Computed values

(0001) face of beta-Si<sub>3</sub>N<sub>4</sub> carrying 6.0 NH<sub>2</sub> sites and 6.0 NH sites per nm², band of the antisymmetric Si-O stretch of O bonded to C and Si (mixed with the skeletal bend at Si bonded to C, N and two O; one mode per cell) at the reacting site after the step N-H* + Si(nPr)(OMe)3 → N-Si(nPr)(OMe)2* + MeOH, 1.5 nm² surface cell by DFT-PBEsol (remark: such values missed their lab check in r2SCAN+rVV10; the product may have lower forms) => ν̃_harm 799 1/cm
HfZrO4 in Pc, C on O's site next to La on Zr's site, polar orthorhombic phase, Hf and Zr in alternate (001) planes, charge 0, at a 3-fold site of O, C1 symmetry, local vibrational mode: the only one, mainly a stretch of O-C by DFT-r2SCAN (remark: its lab check passed, but had no case like this) => ν<sub>harm</sub> 934 1/cm, harmonic vibrational wavenumber after ¹²C → ¹³C isotopic substitution of the defect's C 912 1/cm, harmonic frequency ω with an O atom 1.44 Å away from the defect's C labeled as ¹⁸O instead of ¹⁶O 915 1/cm